Pb4SrSe4S (#71) by HSE06 -> cell volume per atom 29.1 Å3/atom
IrReMoGe (#216) by PET-OMat-S (machine-learned potential) -> cell volume per atom 15.2 Å3/atom